InAlO3 (#161) by PBEsol+D3(BJ) -> calculated widest gap in the density of states around E_F 2.642 eV, calculated HOMO-LUMO energy gap ΔE_HL 2.642 eV
GeSnO4 (#65), Sb dopant on a Ge site (Sb(Ge)), site fraction 1/4 by GGA-PBE -> ΔE_sub 1.16 eV